compound  space group  case  theory  remark  lowest Christoffel eigenvalue ρv² over all propagation directions (12% biaxial strain) [GPa]  lowest Christoffel eigenvalue ρv² over all propagation directions (14% biaxial strain) [GPa]  lowest Christoffel eigenvalue ρv² over all propagation directions (16% biaxial strain) [GPa]  lowest Christoffel eigenvalue ρv² over all propagation directions (18% biaxial strain) [GPa]  lowest Christoffel eigenvalue ρv² over all propagation directions (20% biaxial strain) [GPa]
intermetallic PtAl2  Fm-3m  CaF2 prototype, biaxial strain εxx = εyy > 0 with σzz = 0, z normal to (100)  DFT (r2SCAN)  past the first instability in r2SCAN  -1.4  -7.4  -18.0  -72.3  2.0